Compound	Case	Functional	Remark	Greatest depth of the Cl (below the host's highest atom, negative above it) [Å]	Closest approach of the projectile to any N atom [Å]	Closest approach of the projectile to any Ti atom [Å]	Greatest recoil energy of any of the slab's Ti atoms [eV]	Greatest recoil energy of any of the slab's N atoms [eV]
uncovered TiN(100) substrate	one impact of a neutral 25 eV Cl atom, incident along the normal, aimed at a point 0.1 Å from the highest Ti atom, on a line that passes 0.10 Å from Ti 0.2 Å below the top and 0.10 Å from N 2.2 Å below the top, slab at 0 K	r2SCAN molecular dynamics	one trajectory, not a mean	-1.13	2.41	1.40	17.34	4.08